Simulation summary

a single adsorbed Cu atom on Cu(100) surface-alloyed with Sn to 25% of the top layer was studied in r2SCAN+rVV10 (remark: the adatom is partly embedded, or the surface buckles under it; the added element's arrangement is assumed), where its distance to the nearest Cu atom (at its lowest site) equals 2.34 Å, its height above the clean surface's outermost atom (at its lowest site) equals 1.07 Å, its Bader charge (at its lowest site) equals -0.02 e and its magnitude of its Hirshfeld spin moment (at its lowest site) equals 0.00 μB.